Simulation summary

Compound; Case; Functional; Remark; Result
the aqueous reaction Si(OH)(NH2)2(NHSiH3) + H2O2 → SiH3(NH2) + Si(OH)(NH2)2(OOH); undissociated molecules at 1 mol/L in pure water, no explicit solvent; ωB97M-V/C-PCM//B3LYP-D4; checked against only a few measurements; reaction Gibbs energy Δ_rG at 25 °C -24.4 kJ/mol
HF + Zn(OH)(OSn(OH)3)(H2O)2 → Sn(OH)4 + ZnF(OH)(H2O)2 in aqueous solution; un-ionized molecules at 1 M in pure water, without explicit solvation; ωB97M-V/SMD//B3LYP-D4; "checked against only a few measurements; the continuum hydrates HF too weakly"; "reaction Gibbs energy Δ_rG at 25 °C -55.0 kJ/mol; Δ_rE (electronic) -18.6 kJ/mol"